We ran transition-state theory on optB88-vdW//r²SCAN+rVV10 (no better than guessing on published processes) on the initial uptake of tricarbonyl(1,3-cyclohexadiene)ruthenium with no inhibitor on clean C54 TiSi2(001) versus amorphous SiO2 with 4.1 OH groups per nm² (precursor at 10 Pa) (remark: r2SCAN+rVV10 missed its lab check on sticking probabilities; first steps on ideal surfaces, not a film's selectivity; one patch of a glass that a learned potential made; the limits are for a further step that takes 1 s or no time; the slab has a lower form; this approach missed its lab check on selectivity; uptake on SiO2 may be too low; uptake on TiSi2(001) may be too high) and found that its lower bound on log₁₀(r_TiSi2(001)/r_SiO2) at 150 °C is 1.5, its lower bound on log₁₀(r_TiSi2(001)/r_SiO2) at 250 °C is 2.3, its lower bound on log₁₀(r_TiSi2(001)/r_SiO2) at 350 °C is 2.8, its upper limit of lg(R_TiSi2(001)/R_SiO2) at T = 150 °C is 10.0, its upper limit of lg(R_TiSi2(001)/R_SiO2) at T = 250 °C is 10.7 and its upper limit of lg(R_TiSi2(001)/R_SiO2) at T = 350 °C is 9.7.